Calculated properties

Sr(OH)Br in C2/m | r²SCAN | ν of the strongest IR band 584 1/cm | IR intensity of the most intense mode 299 km/mol | infrared intensity sum 1091 km/mol | maximum polar LO phonon wavenumber 3793 1/cm